DFT results

Crystal	Symmetry	Method	ε(0)
Mg3HgTe4	No. 215	HSEsol	9.3
HgZnS2	No. 160	HSE06+D3	11.4
Ba3Y2O6	I4/mmm	r2SCAN0	45.2
Mg2Ge3O8	No. 12	DFT (r2SCAN)	9.4